First-principles data

When SrAl2Si2O8 [P-3c1] is calculated with r2SCAN, the vibrational free energy (50 K) is 91 meV/atom, the vibrational free energy (100 K) is 90 meV/atom, the vibrational free energy (200 K) is 83 meV/atom, the vibrational free energy (298 K) is 70 meV/atom, the vibrational free energy (600 K) is -2 meV/atom and the vibrational free energy (1000 K) is -148 meV/atom.

When Gd2Be2GeO7 [P-421m] is calculated with r2SCAN, the vibrational free energy (50 K) is 81 meV/atom, the vibrational free energy (100 K) is 80 meV/atom, the vibrational free energy (200 K) is 72 meV/atom, the vibrational free energy (298 K) is 58 meV/atom, the vibrational free energy (600 K) is -17 meV/atom and the vibrational free energy (1000 K) is -171 meV/atom.

When orthorhombic silicon diselenide is calculated with r2SCAN+rVV10, the vibrational free energy (50 K) is 39 meV/atom, the vibrational free energy (100 K) is 34 meV/atom, the vibrational free energy (200 K) is 13 meV/atom, the vibrational free energy (298 K) is -18 meV/atom, the vibrational free energy (600 K) is -153 meV/atom and the vibrational free energy (1000 K) is -389 meV/atom.

We ran r2SCAN on In2MgGeN4 [I-42m, no. 121] and found that its vibrational free energy (50 K) is 72 meV/atom, its vibrational free energy (100 K) is 70 meV/atom, its vibrational free energy (200 K) is 62 meV/atom, its vibrational free energy (298 K) is 46 meV/atom, its vibrational free energy (600 K) is -36 meV/atom and its vibrational free energy (1000 K) is -199 meV/atom.

When MgCoPdO4 [Imma] is calculated with r2SCAN+U, the vibrational free energy (50 K) is 70 meV/atom, the vibrational free energy (100 K) is 69 meV/atom, the vibrational free energy (200 K) is 62 meV/atom, the vibrational free energy (298 K) is 48 meV/atom, the vibrational free energy (600 K) is -29 meV/atom and the vibrational free energy (1000 K) is -188 meV/atom.

We ran r2SCAN+rVV10 on HfS2 (hafnium disulfide) [R-3m, no. 166] and found that its vibrational free energy (50 K) is 39 meV/atom, its vibrational free energy (100 K) is 35 meV/atom, its vibrational free energy (200 K) is 19 meV/atom, its vibrational free energy (298 K) is -7 meV/atom, its vibrational free energy (600 K) is -129 meV/atom and its vibrational free energy (1000 K) is -349 meV/atom.

We ran r2SCAN on Ho(CH3ON)2(HCO2)3 [C2, no. 5] and found that its vibrational free energy (50 K) is 184 meV/atom, its vibrational free energy (100 K) is 183 meV/atom, its vibrational free energy (200 K) is 174 meV/atom, its vibrational free energy (298 K) is 161 meV/atom, its vibrational free energy (600 K) is 98 meV/atom and its vibrational free energy (1000 K) is -26 meV/atom.

When ZrVSi (zirconium vanadium silicide) [P4/nmm, no. 129] is calculated with r2SCAN, the vibrational free energy (50 K) is 47 meV/atom, the vibrational free energy (100 K) is 46 meV/atom, the vibrational free energy (200 K) is 35 meV/atom, the vibrational free energy (298 K) is 15 meV/atom, the vibrational free energy (600 K) is -86 meV/atom and the vibrational free energy (1000 K) is -279 meV/atom.

When GdVO4 (gadolinium vanadate) [I4_1/a, no. 88] is calculated with r2SCAN, the vibrational free energy (50 K) is 70 meV/atom, the vibrational free energy (100 K) is 69 meV/atom, the vibrational free energy (200 K) is 59 meV/atom, the vibrational free energy (298 K) is 43 meV/atom, the vibrational free energy (600 K) is -43 meV/atom and the vibrational free energy (1000 K) is -212 meV/atom.

We ran r2SCAN on CsCl-type PtSc and found that its vibrational free energy (50 K) is 22 meV/atom, its vibrational free energy (100 K) is 14 meV/atom, its vibrational free energy (200 K) is -16 meV/atom, its vibrational free energy (298 K) is -56 meV/atom, its vibrational free energy (600 K) is -225 meV/atom and its vibrational free energy (1000 K) is -507 meV/atom.

When Ba6Mg23 intermetallic [Fm-3m, no. 225] is calculated with r2SCAN, the vibrational free energy (50 K) is 26 meV/atom, the vibrational free energy (100 K) is 22 meV/atom, the vibrational free energy (200 K) is 0.0 meV/atom, the vibrational free energy (298 K) is -33 meV/atom, the vibrational free energy (600 K) is -178 meV/atom and the vibrational free energy (1000 K) is -430 meV/atom.

We ran r2SCAN on LaCeN2 (lanthanum cerium nitride) [R-3m, no. 166] and found that its vibrational free energy (50 K) is 37 meV/atom, its vibrational free energy (100 K) is 35 meV/atom, its vibrational free energy (200 K) is 19 meV/atom, its vibrational free energy (298 K) is -6 meV/atom, its vibrational free energy (600 K) is -127 meV/atom and its vibrational free energy (1000 K) is -345 meV/atom.

When ZnMnCr4Te8 [F-43m] is calculated with r2SCAN+rVV10, the vibrational free energy (50 K) is 26 meV/atom, the vibrational free energy (100 K) is 21 meV/atom, the vibrational free energy (200 K) is -1 meV/atom, the vibrational free energy (298 K) is -34 meV/atom, the vibrational free energy (600 K) is -181 meV/atom and the vibrational free energy (1000 K) is -434 meV/atom.

We ran r2SCAN+U on LaCr(PO4)2 [P-3] and found that its vibrational free energy (50 K) is 91 meV/atom, its vibrational free energy (100 K) is 89 meV/atom, its vibrational free energy (200 K) is 81 meV/atom, its vibrational free energy (298 K) is 67 meV/atom, its vibrational free energy (600 K) is -8 meV/atom and its vibrational free energy (1000 K) is -159 meV/atom.

When CsNpP2O8 [P-3, no. 147] is calculated with r2SCAN, the vibrational free energy (50 K) is 79 meV/atom, the vibrational free energy (100 K) is 76 meV/atom, the vibrational free energy (200 K) is 62 meV/atom, the vibrational free energy (298 K) is 42 meV/atom, the vibrational free energy (600 K) is -53 meV/atom and the vibrational free energy (1000 K) is -232 meV/atom.

We ran r2SCAN on SrCaAg2P2 (strontium calcium silver phosphide) [P-3m1, no. 164] and found that its vibrational free energy (50 K) is 27 meV/atom, its vibrational free energy (100 K) is 22 meV/atom, its vibrational free energy (200 K) is 0.0 meV/atom, its vibrational free energy (298 K) is -33 meV/atom, its vibrational free energy (600 K) is -178 meV/atom and its vibrational free energy (1000 K) is -430 meV/atom.

We ran r2SCAN on β′-Mg9Si5 and found that its vibrational free energy (50 K) is 40 meV/atom, its vibrational free energy (100 K) is 38 meV/atom, its vibrational free energy (200 K) is 25 meV/atom, its vibrational free energy (298 K) is 2 meV/atom, its vibrational free energy (600 K) is -110 meV/atom and its vibrational free energy (1000 K) is -317 meV/atom.

When CuMnCr4S8 [F-43m] is calculated with r2SCAN, the vibrational free energy (50 K) is 44 meV/atom, the vibrational free energy (100 K) is 42 meV/atom, the vibrational free energy (200 K) is 30 meV/atom, the vibrational free energy (298 K) is 8 meV/atom, the vibrational free energy (600 K) is -99 meV/atom and the vibrational free energy (1000 K) is -299 meV/atom.

When K4BeP2 [R-3m] is calculated with r2SCAN+rVV10, the vibrational free energy (50 K) is 33 meV/atom, the vibrational free energy (100 K) is 28 meV/atom, the vibrational free energy (200 K) is 5 meV/atom, the vibrational free energy (298 K) is -28 meV/atom, the vibrational free energy (600 K) is -172 meV/atom and the vibrational free energy (1000 K) is -421 meV/atom.

We ran r2SCAN+U on K2CoV2O7 [P-421m] and found that its vibrational free energy (50 K) is 65 meV/atom, its vibrational free energy (100 K) is 62 meV/atom, its vibrational free energy (200 K) is 49 meV/atom, its vibrational free energy (298 K) is 28 meV/atom, its vibrational free energy (600 K) is -74 meV/atom and its vibrational free energy (1000 K) is -263 meV/atom.

We ran r2SCAN on Sr2Mg17 [P63/mmc] and found that its vibrational free energy (50 K) is 31 meV/atom, its vibrational free energy (100 K) is 27 meV/atom, its vibrational free energy (200 K) is 9 meV/atom, its vibrational free energy (298 K) is -20 meV/atom, its vibrational free energy (600 K) is -152 meV/atom and its vibrational free energy (1000 K) is -387 meV/atom.

We ran r2SCAN on CuLa2P2O [C2/m, no. 12] and found that its vibrational free energy (50 K) is 38 meV/atom, its vibrational free energy (100 K) is 34 meV/atom, its vibrational free energy (200 K) is 18 meV/atom, its vibrational free energy (298 K) is -8 meV/atom, its vibrational free energy (600 K) is -131 meV/atom and its vibrational free energy (1000 K) is -353 meV/atom.

When Zr2N2Se [P6_3/mmc, no. 194] is calculated with r2SCAN, the vibrational free energy (50 K) is 60 meV/atom, the vibrational free energy (100 K) is 58 meV/atom, the vibrational free energy (200 K) is 48 meV/atom, the vibrational free energy (298 K) is 30 meV/atom, the vibrational free energy (600 K) is -63 meV/atom and the vibrational free energy (1000 K) is -243 meV/atom.

When CdUO4 (cadmium uranate) [Cmmm, no. 65] is calculated with r2SCAN, the vibrational free energy (50 K) is 55 meV/atom, the vibrational free energy (100 K) is 53 meV/atom, the vibrational free energy (200 K) is 40 meV/atom, the vibrational free energy (298 K) is 19 meV/atom, the vibrational free energy (600 K) is -84 meV/atom and the vibrational free energy (1000 K) is -277 meV/atom.